Ag2SnSe3 (Cc) by r2SCAN+rVV10 -> volume 25.8 A^3/atom
TiSnF6 (Fm-3m) by PBE0 -> computed smallest direct band-gap energy E<sub>g</sub>,dir 4.94 eV, ρ 2.98 g/cm3, E<sub>compound</sub> − E<sub>competing</sub> phases 18 meV per atom